Simulation summary

Ta₅W₄ (I4/mmm, tetragonal)
functional: r2SCAN
bulk modulus: 245 GPa

Sr₃IrGa₃ (C2/m, monoclinic)
functional: r2SCAN
bulk modulus: 39 GPa

MgCo4Sn6 (I-42m)
functional: r2SCAN
bulk modulus: 111 GPa

Sb₂(PO₄)₃ (R3̄, rhombohedral)
functional: r2SCAN
bulk modulus: 56 GPa

iridium monosilicide (IrSi) (P2₁/c, monoclinic)
functional: r2SCAN
bulk modulus: 224 GPa

NiV₂F₁₂ (P1̄, triclinic)
functional: r2SCAN+U+rVV10
bulk modulus: 27 GPa

SrAgGa6 (P4/mmm)
functional: r2SCAN
bulk modulus: 62 GPa

Ho₃FeB₇ (Cmcm, orthorhombic)
functional: r2SCAN
bulk modulus: 177 GPa

SrCa₂Al₉ (R3̄m, rhombohedral)
functional: r2SCAN
bulk modulus: 62 GPa

Pd₆Au₅Al (Immm, orthorhombic)
functional: r2SCAN
bulk modulus: 165 GPa

Mg₃Ru₂IrSn₃ (P6̄2m, hexagonal)
functional: r2SCAN
bulk modulus: 123 GPa

ordered Ba₀.₅Ca₀.₅As (P6̄m2, hexagonal)
functional: r2SCAN+rVV10
bulk modulus: 44 GPa